Calculated properties

## W/o-Hf<sub>0.5</sub>Zr<sub>0.5</sub>O<sub>2</sub>/W stack in short circuit ((001)-oriented Pca2_1 film, (110)-oriented metal), 8 cation planes thick, ordered alloy, bcc W strained to fit the film, abrupt single-domain model, polarization counted from cubic fluorite, with Nb in place of the metal of the electrode's first plane at its top interface, polarized away from the top interface
HSE06 band edges on the r2SCAN+rVV10 line-up results
remark: this method missed its lab check
n-type Schottky barrier with polarisation pointing away from the interface: 1.59 eV
conduction-band offset from the electrode Fermi level (P toward the interface): 2.45 eV
hole SBH at the interface on the tail side of the polarization vector: 4.20 eV
hole barrier height for polarization directed toward the interface: 3.34 eV

## the gas-phase protolysis W(CH3)4(OH)2 + H2O → W(CH3)3(OH)3 + CH4
ωB97X-D3(BJ) results
entropy change of the reaction at 298 K and 1 bar: -6.9 J/(mol K)
ZPE correction to ΔH<sub>rxn</sub>: 1.8 kJ/mol

## reaction Co(Me-amd)2* + H* → Co(Me-amd)* + HMe-amd* on Si-terminated CoSi2(111) precovered with 8.1 H per nm², 1.49 nm² cell, HMe-amd: N,N'-dimethylacetamidine, Me-amd: N,N'-dimethylacetamidinate
rev-vdW-DF2 results
remark: this method missed its lab check on clean surfaces' barriers; it may split as it lands; the layer has a lower arrangement that the search missed
reaction barrier referenced to the separately adsorbed reactants: 1.26 eV

## wurtzite ZnO with 25% Ca on the cation sublattice, (0001) film at +1% biaxial strain, one quasi-random Zn36Ca12O48 cell, lowest unconstrained path found for polarization reversal in 48 formula units
LDA results
remark: not checked against measurements
polarization switching barrier: 44.0 meV per formula unit

## zircon (ZrSiO<sub>4</sub>), O monovacancy adjacent to a La dopant on a Zr site, charge +2, spin 1/2, about C1 symmetry, nucleus: Zr with 8 O at 2.05 to 2.31 Å, 2.12 Å from the atom with the most spin
PBEsol on HSE06 geometries results
remark: the defect's images may have set the spin's place; the isotropic part lacks core polarization
⁹¹Zr anisotropic hyperfine coupling constant b (A∥ = a + 2b): 0.37 MHz

## the gas-phase ligand exchange Pt(acac)2 + SiH2I2 → Pt(acac)I + SiH2IOC(CH3)(CHC(CH3)(O)), acac: acetylacetonate
ωB97M-V//ωB97X-D3(BJ) results
remark: not checked against measurements; a lower saddle may exist
enthalpy of the singlet transition state relative to the separated reactants at 298 K: 106.5 kJ/mol

## bare In<sub>0.5</sub>Ga<sub>0.5</sub>As (110) substrate, C atom (bonded to 2 C and N) of intact adsorbed aniline, coverage 0.69 per nm²
r2SCAN+rVV10 results
remark: the alloy is an ordered stand-in
shortest C–C bond length: 1.39 Å
d<sub>max</sub>(C–C): 1.40 Å
interatomic distance between bonded C and N atoms: 1.43 Å
height above the topmost non-hydrogen atom of the adsorbate-free surface: 1.9 Å

## amorphous In-Zn oxide (In:Zn = 2:1), O atom (bonded to 3 In and 1 Zn; 2.92 Å from the defect) at an O vacancy holding one H (charge +1; as H on metal; the missing O was bonded to 3 In and 1 Zn; nearest metals Zn at 2.0 Å, In at 2.1 Å, In at 2.2 Å, In at 2.8 Å and In at 3.5 Å)
LAK on r2SCAN geometries results
remark: such values missed their lab check; a learned potential made the glass
¹⁷O quadrupole coupling C_Q (eQV_zz/h): -1.67 MHz